Computed values

Q: What does MVS give for tetragonal Ba3STe2 (space group I4/mmm, No. 139)?
A: The hole eff. mass (directional harmonic avg.) is 0.473 m₀.

Q: What does GGA-PBEsol give for rhombohedral Zn2HgBeS4 (space group R3m, No. 160)?
A: The hole eff. mass (directional harmonic avg.) is 0.453 m₀, the G_H is 30.23 GPa, the VRH-averaged elastic modulus E is 79.93 GPa, the C11 is 112.0 GPa and the C12 is 49.57 GPa.

Task: estimate the r2SCAN+D3(BJ)-ATM result for orthorhombic LuMgNO (space group Pmma, No. 51).
Answer: hole eff. mass (directional harmonic avg.) 0.499 m₀

Q: What does GLLB-SC give for orthorhombic Cd3PbSSe3 (space group Pmm2, No. 25)?
A: The hole eff. mass (directional harmonic avg.) is 0.924 m₀.

Task: estimate the vdW-DF-C09 result for trigonal Zn2SrP2 (space group P-3m1, No. 164) (at a pressure of 12 GPa).
Answer: hole eff. mass (directional harmonic avg.) 0.205 m₀

Q: What does rVV10 give for cubic Ca3GeO5 (space group P-43m, No. 215)?
A: The hole eff. mass (directional harmonic avg.) is 2.103 m₀.

Q: What does r²SCAN give for Rb4HgP2 (space group R-3m)?
A: The hole eff. mass (directional harmonic avg.) is 2.038 m₀.

Task: estimate the r²SCAN result for tetragonal MoCs2OI5 (space group I4mm, No. 107) (remark: not the ground state).
Answer: hole eff. mass (directional harmonic avg.) 0.845 m₀ and largest single-site spin moment (m_max) 0.465 Bohr magnetons

Task: estimate the r²SCAN result for triclinic ordered Lu2Se2.5S0.5 (space group P-1, No. 2).
Answer: hole eff. mass (directional harmonic avg.) 0.392 m₀, G_H 35.45 GPa, VRH-averaged elastic modulus E 86.83 GPa, ν (Hill average) 0.225 and polycrystalline longitudinal sound velocity 3.742 km s⁻¹

Task: estimate the LDA result for NaAgZnSiTe4 (space group I-4) (remark: doubtful).
Answer: hole eff. mass (directional harmonic avg.) 0.266 m₀

Task: estimate the WC result for tetragonal CuCs4KO2Se (space group P4/mmm, No. 123) (remark: doubtful).
Answer: hole eff. mass (directional harmonic avg.) 2.115 m₀

Task: estimate the MS2 result for cubic RhScLiP (space group F-43m, No. 216).
Answer: hole eff. mass (directional harmonic avg.) 0.322 m₀

Q: What does MS0 give for LiSbSe2 (space group R-3m)?
A: The hole eff. mass (directional harmonic avg.) is 0.735 m₀.

Task: estimate the r²SCAN result for orthorhombic PbRhAgS4 (space group Imma, No. 74).
Answer: hole eff. mass (directional harmonic avg.) 0.779 m₀

Task: estimate the r²SCAN result for rhombohedral NaGeAs (space group R3m, No. 160).
Answer: hole eff. mass (directional harmonic avg.) 0.361 m₀

Task: estimate the r²SCAN result for tetragonal Ga4InAgS4Se4 (space group P-42m, No. 111).
Answer: hole eff. mass (directional harmonic avg.) 0.815 m₀, ω_max(Γ) of the simulation cell 349.5 cm^-1 and alloy formation enthalpy from the P-42m parent compounds AgIn5S4Se4 and AgGa5S4Se4 9.748 meV/atom